Calculated properties

Within r2SCAN with HSE06 band edges, the copper vacancy (V(Cu)) in hexagonal Tb3CuSnS7 (terbium copper tin sulfide) in P6_3 (remark: 4f levels left out) is found to have a transition level above valence band (+1/-1) of 0.41 eV and a transition level below conduction band (+1/-1) of 2.15 eV.

Silicon substituting for nitrogen (Si(N)) in orthorhombic Hf2N2S in Immm was studied in HSE06 hybrid DFT (remark: further charges may be stable), where its transition level above valence band (+3/+2) equals 1.55 eV, its transition level below conduction band (+3/+2) equals 1.66 eV, its transition level above valence band (+2/-1) equals 1.84 eV and its transition level below conduction band (+2/-1) equals 1.36 eV.

The oxygen–nitrogen complex (O(N)–N(i)) in wurtzite AlN was studied in HSE06 hybrid DFT (remark: O_N–N_i(+2) is lower with its parts further apart; the host may rearrange around O_N–N_i(+2); the host may rearrange around O_N–N_i(+1)), where its transition level above valence band (+2/+1) equals 0.74 eV and its transition level below conduction band (+2/+1) equals 4.86 eV.

Nitrogen substituting for silicon (N(Si)) in orthorhombic inverse perovskite Sr3SiO was studied in HSE06 hybrid DFT, where its transition level above valence band (+1/0) equals 0.41 eV and its transition level below conduction band (+1/0) equals 0.30 eV.

Within HSE06 hybrid DFT, Li on Sr's site in SrSc2O4 in Pnma is found to have a transition level above valence band (+1/-1) of 0.71 eV and a transition level below conduction band (+1/-1) of 4.44 eV.

Within r2SCAN with HSE06 band edges, the boron vacancy (V(B)) in rhombohedral BaHf(BO3)2 in R-3c (remark: further charges may be stable) is found to have a transition level above valence band (+2/+1) of 1.11 eV, a transition level below conduction band (+2/+1) of 5.49 eV, a transition level above valence band (+1/-1) of 2.16 eV, a transition level below conduction band (+1/-1) of 4.43 eV, a transition level above valence band (-1/-2) of 2.74 eV and a transition level below conduction band (-1/-2) of 3.85 eV.

Within r2SCAN+rVV10 with HSE06 band edges, the lanthanum vacancy (V(La)) in hexagonal La3ZnGaSe7 (lanthanum zinc gallium selenide) in P6_3 is found to have a transition level above valence band (+1/-2) of 0.57 eV, a transition level below conduction band (+1/-2) of 1.88 eV, a transition level above valence band (-2/-3) of 0.90 eV and a transition level below conduction band (-2/-3) of 1.55 eV.

Si on Al's site next to Zr on Al's site in alpha-Al2O3 in R-3c was studied in HSE06 hybrid DFT, where its transition level above valence band (+2/0) equals 5.40 eV, its transition level below conduction band (+2/0) equals 2.70 eV, its transition level above valence band (0/-2) equals 7.37 eV and its transition level below conduction band (0/-2) equals 0.73 eV.